Simulation summary

When the initial uptake of (ethylcyclopentadienyl)(pyrrolyl)ruthenium after the inhibitor aniline (100 Pa; a layer with a one-molecule gap in each cell wherever it stays) on clean (0001) surface of ruthenium in comparison with amorphous SiO<sub>2</sub> bearing 4.1 OH per square nanometer (precursor partial pressure 10 Pa) is calculated with transition-state theory on rev-vdW-DF2//r2SCAN+rVV10 (no better than guessing on published processes) (remark: this method missed its lab check on sticking probabilities; first steps on ideal surfaces, not a film's selectivity; one patch of a glass that a learned potential made; the slab has a lower form; this approach missed its lab check on selectivity; uptake on Ru(0001) may be too high; uptake on SiO2 is rough), the log10 of the uptake rate ratio of Ru(0001) to SiO<sub>2</sub> at 250 °C is 5.6 and the log10 of the uptake rate ratio of Ru(0001) to SiO<sub>2</sub> at 350 °C is 4.8.